Calculated properties

Formula & Symmetry & Case & Functional & Remark & ⁶⁹Ga quadrupole coupling constant [MHz] & net unpaired spin inside the atomic Voronoi polyhedron [electrons] \\
\hline
gallium mononitride (GaN) & - & vacancy-fluorine pair (V_Ga–Fᵢ), charge +1, spin 3/2, about C3v symmetry, nucleus: Ga with 4 N at 1.94 to 1.96 Å, 4.71 Å from the atom with the most spin, mean of 6 alike & DD-PBE0 on HSE06 geometries & a state with opposed spins is lower; the ground state is unsure & 2.35 & 0.003 \\
β-gallium sesquioxide & - & titanium-vacancy pair (Ti_Ga–V_Ga), charge 0, spin 1, on the Ga site with 4 O at a mean 1.84 Å and the Ga site with 4 O at a mean 1.84 Å, about C2h symmetry, nucleus: Ga with 4 O at 1.83 to 1.88 Å, 3.25 Å from the atom with the most spin, mean of 4 alike & DD-PBE0 on HSE06 geometries & - & 15.0 & -0.001 \\
monoclinic indium gallium zinc oxide (InGaZnO₄) & P2/m & nitrogen-vacancy pair (N_O–V_Zn), Ga and Zn ordered in rows, charge -2, spin 1/2, on the O site with 2 Ga and 2 Zn at a mean 2.03 Å, about Cs symmetry, nucleus: Ga with 4 O at 1.89 to 2.05 Å and 1 N at 1.90 Å, 1.9 Å from the atom with the most spin, mean of 2 alike & DD-PBE0 on HSE06 geometries & - & -20.8 & -0.006 \\